Simulation summary

crystal	symmetry	case	theory	remark	result
BN	F-43m	interstitial H next to interstitial H, charge 0, C3v symmetry, local vibrational mode: the 2nd highest of 3, mainly a stretch of B-H	r2SCAN	-	v = 0 → 1 transition wavenumber in this mode's one-dimensional anharmonic potential 3195 cm-1; first-overtone band position including anharmonicity 6311 cm-1; anharmonic fundamental wavenumber with deuterium substituted for hydrogen 2355 cm-1; anharmonicity-corrected H/D isotopic wavenumber ratio 1.357; relative anharmonic shift from the harmonic wavenumber -2.3 %
HfZrO4	Pc	fluorine-on-oxygen substitution adjacent to an yttrium-on-zirconium substitution, polar orthorhombic phase, Hf and Zr in alternate (001) planes, charge -2, on the O site with 2 Zr at 2.04 to 2.16 Å and 1 Hf at 2.13 Å	r2SCAN	such values missed their lab check	oxygen 1s initial-state core-level shift (CLS) in binding energy with respect to the pristine crystal, for the one atom with the lower value among 2 inequivalent types 3.4 Å from the center of the defect -0.37 eV; initial-state ΔEB(O 1s) w.r.t. perfect crystal (one atom at r = 3.4 Å from defect center, higher-valued of 2 site types at this r) -0.29 eV; initial-state O 1s core-level shift ΔEB with respect to the perfect crystal for the atom at 3.5 Å from the defect centre -0.17 eV